Simulation summary

Formula  System  Method  Remark  Result
isolated slab with 6 metal-atom layers built from bulk antipolar Pbca Hf0.5Zr0.5O2 in the (010) orientation  orientation given for a 10.0 Å × 5.2 Å × 5.1 Å cell, alternating hafnium and zirconium planes, biaxial strain ε = +3%, bare surfaces  r²SCAN+rVV10  not checked against measurements; it may have no barrier to the lower form; only metastable  mean M–(μ_4-O) bond distance on the face with the higher vacuum energy level 2.21 angstrom; mean QTAIM charge of O coordinated by 4 cations at the surface with the higher vacuum level -1.37 e
isolated slab with 10 metal-atom layers built from bulk ferroelectric Pca21 HfO2 in the (111) orientation  P along c, 1 F⁻ adsorbed on the P+ surface and 1 F substituting for O on the P− surface per 45 Å²  r²SCAN+rVV10  not checked against measurements  mean bond length of oxygen with 4 cation neighbours on the negatively polarised face 2.17 angstrom; average net Bader charge of O with 4 cation neighbors at the P− surface -1.33 e